First-principles data

a (312̄)-oriented Sc₄Te₃S₂ surface in C2/m was studied in r2SCAN, where its work function equals 3.58 eV.

Within r2SCAN, the (101) surface of Sr5O4 in I4/m is found to have a work function of 2.83 eV.

Within HSE06, Bi4As2S3 in P-3m1 is found to have a calculated least direct gap of 0.99 eV and a calculated band gap with spin-orbit coupling of 0.07 eV.

Within r²SCAN+rVV10, Er₃NiSn₂ in Pnma is found to have a density of 9.11 g/cm³, an energy above competing phases of 20 meV/atom and a states at Fermi level of 0.53 per eV per atom.